Calculated properties

Calculations on Pb₂Sn₂Se₃S (I4/mmm, tetragonal) with r²SCAN+rVV10 yield a calculated electronic band gap of 0.00 eV.

With HSE06, we obtain for In₃Al₂P₄Sb (Cm, monoclinic) a calculated electronic band gap of 1.59 eV.